Simulation summary

We ran RPBE//rev-vdW-DF2 on the reaction CHCHCH* → C2H2* + CH* on Al-terminated NiAl(100) (remark: a much lower path may exist) and found that its activation barrier from the adsorbed reactant is 2.10 eV.